{"compound": "TaSbO5", "space_group": "I4mm", "method": "DFT-r2SCAN", "electron effective mass m* [m_e]": 1.00}
{"compound": "ordered Ge0.75Si0.25O2", "space_group": "P2", "system": "-1% biaxial strain parallel to (001)", "method": "DFT-r2SCAN", "electron effective mass m* [m_e]": 0.30}